{"formula": "hcp Re", "sg": "P63/mmc", "xc": "revPBE+D3", "longitudinal sound velocity [km s⁻¹]": 5.53, "transverse speed of sound [km s⁻¹]": 3.02, "θ_Debye [K]": 410, "observed": "longitudinal speed of sound 5360 m/s (hcp, 293 K), transverse speed of sound 2930 m/s (hcp), Debye temperature 430 K (hcp)"}